{"compound": "CrS", "space_group": "Cmcm, #63", "method": "HSE06", "theoretical least direct gap [eV]": 1.73}
{"compound": "Ni3ZrO5", "space_group": "P21/c", "method": "r2SCAN+U", "theoretical least direct gap [eV]": 3.51}
{"compound": "Ga2O5Ta", "space_group": "Cc, #9", "system": "treated as non-magnetic", "method": "r2SCAN", "theoretical least direct gap [eV]": 2.93}
{"compound": "CmPS3", "space_group": "I-42m", "method": "r2SCAN+rVV10", "theoretical least direct gap [eV]": 1.34}
{"compound": "Cu3O4Sn", "space_group": "C2/m, #12", "method": "r2SCAN+U+rVV10", "theoretical least direct gap [eV]": 1.30}
{"compound": "CrITe", "space_group": "P41212, #92", "method": "HSE06", "theoretical least direct gap [eV]": 0.50}
{"compound": "CoHfSnO6", "space_group": "P-1", "method": "r2SCAN+U+rVV10", "theoretical least direct gap [eV]": 1.70}
{"compound": "AgCs5S2", "space_group": "P21/c, #14", "method": "HSE06", "theoretical least direct gap [eV]": 2.26, "theoretical band gap with spin-orbit coupling [eV]": 2.22}
{"compound": "O6PtY2Zr", "space_group": "Cm, #8", "method": "HSE06", "theoretical least direct gap [eV]": 3.42, "theoretical band gap with spin-orbit coupling [eV]": 3.08}
{"compound": "CuFeO3Sr", "space_group": "Cmce, #64", "method": "r2SCAN+U", "theoretical least direct gap [eV]": 1.98}
{"compound": "FMoO4Sc", "space_group": "P4/nmm, #129", "method": "HSE06", "theoretical least direct gap [eV]": 4.72, "density [g/cm³]": 3.58, "energy above competing phases [meV/atom]": 29}
{"compound": "Be4Ge5Sb6Se", "space_group": "F-43m, #216", "method": "HSEsol", "theoretical least direct gap [eV]": 0.52, "density [g/cm³]": 5.37, "energy above competing phases [meV/atom]": 34}
{"compound": "O4PdTi", "space_group": "I-4m2, #119", "method": "r2SCANh", "theoretical least direct gap [eV]": 0.95, "theoretical band gap with spin-orbit coupling [eV]": 0.72, "density [g/cm³]": 5.19, "energy above competing phases [meV/atom]": 152}
{"compound": "BNiO4Y", "space_group": "Pnma, #62", "method": "r2SCAN+U", "theoretical least direct gap [eV]": 3.71}
{"compound": "GaS2", "space_group": "P21/c", "method": "r2SCAN+rVV10", "theoretical least direct gap [eV]": 1.90}
{"compound": "Bi8Na17Nd11O36", "space_group": "Cm, #8", "method": "HSE06", "remark": "4f levels left out", "theoretical least direct gap [eV]": 1.34, "theoretical band gap with spin-orbit coupling [eV]": 1.20}
{"compound": "In13P11S3", "space_group": "Cc, #9", "method": "HSE06", "theoretical least direct gap [eV]": 1.52}
{"compound": "Ag3RuCl6", "space_group": "P-31c", "method": "r2SCAN+rVV10", "theoretical least direct gap [eV]": 0.41}
{"compound": "At2Ra", "space_group": "Fm-3m, #225", "method": "HSE06", "theoretical least direct gap [eV]": 3.68, "theoretical band gap with spin-orbit coupling [eV]": 2.71}
{"compound": "BeC2CaO6", "space_group": "Pc, #7", "method": "HSE06", "theoretical least direct gap [eV]": 7.31}
{"compound": "BiF6KTl", "space_group": "Pc, #7", "method": "HSE06", "theoretical least direct gap [eV]": 3.28, "theoretical band gap with spin-orbit coupling [eV]": 3.25}
{"compound": "Bi2Pt3S6", "space_group": "P-3m1", "method": "r2SCAN+rVV10", "theoretical least direct gap [eV]": 0.84}
{"compound": "H4La4O14Tc3", "space_group": "C2, #5", "method": "HSE06", "theoretical least direct gap [eV]": 2.83}
{"compound": "N6Sc2Ti3", "space_group": "C2/m, #12", "method": "r2SCAN", "theoretical least direct gap [eV]": 1.13}